Simulation summary

r2SCAN+U predicts that the magnesium thorium oxide Mg₆ThO₈ in P4/nmm has a bulk modulus of 157 GPa.

HSE06 predicts that TaMoO4 in P-421m has a calculated band gap of 2.0 eV.

r2SCAN+rVV10 predicts that the aluminum iridium telluride Al₃IrTe₆ in P3̄1c has a net magnetic moment of 0.0 μB/atom.

r2SCAN gives KNa₂SrPd₆B₂ in P6/mmm a formation energy of -0.4 eV/atom.

r2SCAN gives Ti2InN in P-3m1 a density of 6.35 g/cm³, a cohesive energy of 5.19 eV/atom and a states at Fermi level of 0.691 per eV per atom. Experimentally, Ti2InN (P63/mmc) has a density of 6.54 g/cm³ (theoretical density from lattice parameters).

r2SCAN+rVV10 gives RhSeCl in R3m a density of 5.78 g/cm³, an energy above competing phases of -52 meV/atom and a cohesive energy of 4.04 eV/atom.

r2SCAN predicts that Ni3Ga2Si3 in R-3m has a volume of 13 Å³/atom.

HSEsol predicts that Cu₅InSi₂Se₈ in P1 has a net magnetic moment of 0.0 μB/atom.

r2SCAN predicts that a (100) slab of Si₃O₆S in P1 has a surface energy of 1.5 J/m2.

r2SCAN predicts that B1 LiF has a calculated least direct gap of 10.33 eV. As measured, it has a band gap of 14.2 eV (bulk).

r2SCAN+rVV10 predicts that NaHgZn₂InTe₅ in P2₁2₁2₁ has a shear modulus of 17 GPa and a Young's modulus of 43 GPa.

a learned potential, on slabs that it relaxed and DFT didn't predicts that the thulium magnesium antimonide Tm₆MgSb₂ in P6̄2m (face: (0 0 1)) has a mean surface energy of the equilibrium shape, from slabs that a learned potential relaxed and DFT didn't of 1.08 J/m², a share of the equilibrium shape on its main form of face, from slabs that a learned potential relaxed and DFT didn't of 37 %, a flatness of the equilibrium shape, from slabs that a learned potential relaxed and DFT didn't of 1.03, an elongation of the equilibrium shape, from slabs that a learned potential relaxed and DFT didn't of 1, a sphericity of the equilibrium shape, from slabs that a learned potential relaxed and DFT didn't of 0.97 and a share of the equilibrium shape on {001}, from slabs that a learned potential relaxed and DFT didn't of 8 %.

r2SCAN gives Cs₄Li₄Cu₂Ga₂Se₅S₃ in C2 a Young's modulus of 41 GPa.

r2SCAN+rVV10 gives the niobium molybdenum oxide Nb₂Mo₂O₁₁ in C2/m a volume of 13 Å³/atom.

r2SCANh gives RuSi15C16 in P3m1 a formation energy of -0.2 eV/atom.

r2SCAN+rVV10 gives BiSiTe₃ in R3̄ an exfoliation energy of 16.2 meV/Å².